First-principles data

| Compound | Space group | Theory | Result |
|---|---|---|---|
| BiGa2IrO8 | Cmmm | r²SCAN | spacing between the uppermost valence band and the next one of like spin 0.22 eV |
| KMg2FeAlSi3O12 | P1 | r²SCAN+U | spacing between the uppermost valence band and the next one of like spin 0.17 eV |
| orthorhombic NiPO4 | Pna2_1, no. 33 | r²SCAN+U | spacing between the uppermost valence band and the next one of like spin 0.00 eV |
| Li2AgCaF8 | C2/m | r²SCAN | spacing between the uppermost valence band and the next one of like spin 0.00 eV |
| orthorhombic ZnInMoO4 | Imma, no. 74 | r²SCAN+U | spacing between the uppermost valence band and the next one of like spin 0.00 eV |
| cubic Tl2MgCoF6 | Fm-3m, no. 225 | r²SCAN+U | spacing between the uppermost valence band and the next one of like spin 0.00 eV |
| rhombohedral Cs2CrTe3O12 | R-3m, no. 166 | r²SCAN | spacing between the uppermost valence band and the next one of like spin 0.17 eV |
| MnTcO4F | C2/m | r²SCAN+U | spacing between the uppermost valence band and the next one of like spin 0.28 eV |
| SrGeOsO6 | C2 | r²SCAN | spacing between the uppermost valence band and the next one of like spin 0.00 eV |
| rhombohedral In3V2F9 | R-3c, no. 167 | r²SCAN+U | spacing between the uppermost valence band and the next one of like spin 0.00 eV |
| Mg3Ni3PtO8 | R-3m | r²SCAN+U | spacing between the uppermost valence band and the next one of like spin 0.00 eV |
| monoclinic Sr2Cu(SeO3)2Cl2 | P2_1/c, no. 14 | r²SCAN | spacing between the uppermost valence band and the next one of like spin 0.00 eV |
| Na2ReBr6 | R-3 | r²SCAN+rVV10 | spacing between the uppermost valence band and the next one of like spin 0.12 eV |
| triclinic CrTiF6 | P-1, no. 2 | r²SCAN+U | spacing between the uppermost valence band and the next one of like spin 2.14 eV |
| monoclinic Ba3U4O12 | C2/m, no. 12 | r²SCAN+U | spacing between the uppermost valence band and the next one of like spin 0.00 eV |
| monoclinic RbPuBrCl3 | C2/m, no. 12 | r²SCAN+rVV10 | spacing between the uppermost valence band and the next one of like spin 0.00 eV; E_VBM − E_VBM(opposite spin) 1.75 eV |
| GdHBrCl | P-3m1 | r²SCAN+rVV10 | spacing between the uppermost valence band and the next one of like spin 0.18 eV |
| triclinic Na3MgMn2O6 | P1, no. 1 | r²SCAN+U | spacing between the uppermost valence band and the next one of like spin 1.48 eV |
| monoclinic Cs2NiAtO6 | C2/m, no. 12 | r²SCAN+U | spacing between the uppermost valence band and the next one of like spin 0.12 eV |
| monoclinic CrB2O4 | C2/c, no. 15 | r²SCAN+U | spacing between the uppermost valence band and the next one of like spin 0.96 eV |
| triclinic RbTiBr3 | P-1, no. 2 | r²SCAN+U+rVV10 | spacing between the uppermost valence band and the next one of like spin 0.00 eV |
| tetragonal PdCrSbO6 | P4_2nm, no. 102 | r²SCAN+U | spacing between the uppermost valence band and the next one of like spin 0.00 eV |
| RbVBr3 | P-3c1 | r²SCAN+U+rVV10 | spacing between the uppermost valence band and the next one of like spin 0.00 eV |
| rhombohedral Rb3La3NpS8 | R-3m, no. 166 | r²SCAN+rVV10 | spacing between the uppermost valence band and the next one of like spin 0.17 eV |
| monoclinic CsAgLaBr6 | C2, no. 5 | r²SCAN+rVV10 | spacing between the uppermost valence band and the next one of like spin 0.46 eV |
| Li2MnSiSe4 | Pmn21 | r²SCAN | spacing between the uppermost valence band and the next one of like spin 0.00 eV |
| trigonal CsBaCrH6 | P3m1, no. 156 | r²SCAN | spacing between the uppermost valence band and the next one of like spin 0.10 eV |
| triclinic Cs2AcPu2O7 | P1, no. 1 | r²SCAN | spacing between the uppermost valence band and the next one of like spin 0.05 eV |
| monoclinic CuCo(SO4)2 | P2_1/c, no. 14 | r²SCAN+U | spacing between the uppermost valence band and the next one of like spin 0.06 eV |
| BaFe2S3 | Pm | r²SCAN | spacing between the uppermost valence band and the next one of like spin 0.00 eV |
| trigonal TlMnNpCl6 | P-31c, no. 163 | r²SCAN+U+rVV10 | spacing between the uppermost valence band and the next one of like spin 0.00 eV; E_VBM − E_VBM(opposite spin) 1.44 eV |
| monoclinic Rb3Bi2NpTe6 | C2/m, no. 12 | r²SCAN+rVV10 | spacing between the uppermost valence band and the next one of like spin 0.08 eV |